orthorhombic Pb3ZrHf2O9 (space group Amm2, No. 38); DFT (PBEsol); ΔHf -2.61 eV per atom
tetragonal RuPd4AlI2 (space group I4/mmm, No. 139); MACE-MPA-0 (machine-learned potential) (remark: doubtful: it includes the strain energy of another functional's geometry); ΔHf -0.31 eV per atom
rhombohedral Pb4SnTe5 (space group R-3m, No. 166); PET-OMat-S (machine-learned potential); ΔHf -0.39 eV per atom
orthorhombic ordered W0.5Mo0.5Si2 (space group Cmmm, No. 65); DFT (PBE); ΔHf -0.42 eV per atom
GeSi2C2Sn (space group Cm); PET-OMAD-S (machine-learned potential); ΔHf 0.29 eV per atom
orthorhombic AlBN2 (space group Imm2, No. 44); DFT (r2SCAN) (remark: doubtful: it includes the strain energy of another functional's geometry); ΔHf -1.05 eV per atom
cubic LuIn3 (space group Pm-3m, No. 221); DFT (PBEsol); ΔHf -0.39 eV per atom
phenacite-type Ge3N4; DFT (LDA) (remark: doubtful: it includes the strain energy of another functional's geometry); ΔHf -0.41 eV per atom [lab value: Ge3N4 (phase not stated): formation enthalpy = -61.9 kJ/mol (298 K)]
Hf7ZrC8 (space group C2/m); PET-OMat-S (machine-learned potential); ΔHf -0.99 eV per atom
monoclinic CdSnI2Br2 (space group C2/m, No. 12); rev-vdW-DF2; ΔHf -0.93 eV per atom
monoclinic In5GaSe6 (space group Cm, No. 8), 2D sheet, 1-layer; PET-OMAD-S+D3(BJ) (machine-learned potential); ΔHf -0.33 eV per atom
monoclinic AlGaO3 (space group Cm, No. 8); SevenNet-l3i5 (machine-learned potential); ΔHf -2.42 eV per atom
monoclinic PdTaNbS6 (space group Cm, No. 8), 2D sheet, 1-layer; r²SCAN+D3(BJ); ΔHf -0.95 eV per atom
monoclinic Pb6S3Se2Te (space group C2/m, No. 12); DFT (PBE) (remark: doubtful: it includes the strain energy of another functional's geometry); ΔHf -0.50 eV per atom
W3Mo2Si10 (space group Fmmm); r²SCAN+rVV10 (remark: doubtful: it includes the strain energy of another functional's geometry); ΔHf -0.40 eV per atom
orthorhombic BAl3Sb2As2 (space group Amm2, No. 38); DFT (r2SCAN); ΔHf -0.12 eV per atom